When interstitial Si in ZnInGeAs3 in Cm is calculated with a hydrogen-like model (on r²SCAN+rVV10's band mass) (remark: a hydrogen-like estimate), the HSE06 donor charge transition level below the conduction band minimum is 0.00 eV and the deepest defect energy level above the VBM or below the CBM, whichever is closer (DFT-HSE06) is 0.02 eV.

We ran r2SCAN meta-GGA on Hf2In4Ga in P4/mbm and found that its bulk modulus B is 86 GPa.

We ran r2SCAN meta-GGA on pyrochlore Lu2V2O7 in Fd-3m and found that its atomic volume is 11.0 Å³/atom.

When tetragonal Ti4NiAg in P4/mmm, No. 123 is calculated with DFT (PBEsol), the modulus of elasticity in shear is 57 GPa and the modulus of elasticity is 151 GPa.

We ran r²SCAN+rVV10 on orthorhombic Si4TeS3 in Pmn21, No. 31 and found that its computed electronic band gap is 0.27 eV.

When orthorhombic La3ZnO6 in Cmc21, No. 36 is calculated with r2SCAN meta-GGA, the net magnetization is 0.10 μB per atom.

When tetragonal ErCo2Si2 in I4/mmm, No. 139 is calculated with derived from r²SCAN, and from the RPA on the lowest face (on RPBE's orbitals, with r²SCAN's relaxation), the Rice–Thomson ratio μb/γ (b = atomic spacing, γ = RPA surface energy) is 13.2.

When hexagonal Bi2Si3O9 in P63/m, No. 176 is calculated with a fit to the RPA's screening (on r²SCAN's bands), the inverse screening radius is 1.33 Å⁻¹.

When triclinic Sr7CrZr8(BO3)16 in P-1, No. 2 is calculated with r²SCAN0, the mass per unit volume is 4.09 g/cm3 and the decomposition energy ΔEd (compound minus competing phases) is 24 meV per atom.

We ran r²SCAN+rVV10, with faces that a learned potential relaxed and DFT didn't on tetragonal CaCd2ZnTe4 in I-4, No. 82 and found that its E_form of a 5 nm particle from MLFF-relaxed slabs not re-relaxed in DFT is -0.639 eV atom⁻¹.

When monoclinic CoMnAs2O6 in C2/c, No. 15 is calculated with r²SCAN+U, the atomic volume is 12.4 Å³/atom.

When Mg7SnMo16O32 in I-42m is calculated with r²SCAN+U, the maximum on-site magnetic moment is 1.73 Bohr magnetons, the saturation magnetisation μ_0M_s is 0.00 T and the energy of the lowest non-ferromagnetic order relative to the ferromagnetic state is -226 meV per magnetic atom.

When Bi2InTe4 in R-3m is calculated with RPBE (remark: on (0001)), the RPBE electric double-layer capacitance is 13.6 μF/cm² and the zero-charge potential calculated with the RPBE functional is -0.17 V.

When the (111) surface of La2AgSi3 in Fmmm is calculated with RPBE, the DFT-RPBE adsorption energy Ead of molecularly adsorbed N2 is -0.16 eV.

When tetragonal Ta4MoC4 in I4/m, No. 87 is calculated with r2SCAN meta-GGA, the mass per unit volume is 13.46 g/cm3, the decomposition energy ΔEd (compound minus competing phases) is -10 meV per atom, the E_coh is 8.13 eV atom⁻¹ and the Fermi-level density of states is 0.24 per eV per atom.

When triclinic La4ReSi5O18 in P1, No. 1 is calculated with HSE06 hybrid DFT, the computed electronic band gap is 2.82 eV.

When orthorhombic BaY2CoO5 in Pnma, No. 62 is calculated with r²SCAN+U, the ΔHf is -3.15 eV atom⁻¹.

We ran r2SCAN meta-GGA on orthorhombic NiTi6N4 in Cmcm, No. 63 and found that its ΔHf is -1.57 eV atom⁻¹.

We ran r2SCAN meta-GGA on tetragonal Mn3Co4Ge in I4/mmm, No. 139 and found that its net magnetization is 1.94 μB per atom.

When Cu3VTe3Se in R3m is calculated with r2SCAN meta-GGA, the atomic volume is 24.7 Å³/atom.

When rhombohedral AgZnAl2 in R-3m, No. 166 is calculated with r2SCAN meta-GGA, the modulus of elasticity in shear is 41 GPa and the modulus of elasticity is 106 GPa.

We ran r²SCAN+rVV10 on orthorhombic LaLuO3 and found that its bulk modulus B is 159 GPa.

When triclinic Li4Mn2(PO4)3 in P-1, No. 2 is calculated with r²SCAN+U, the net magnetization is 0.00 μB per atom.

When Na2AgP in P63/mmc is calculated with r2SCAN meta-GGA, the mass per unit volume is 3.80 g/cm3, the decomposition energy ΔEd (compound minus competing phases) is 69 meV per atom and the E_coh is 2.47 eV atom⁻¹.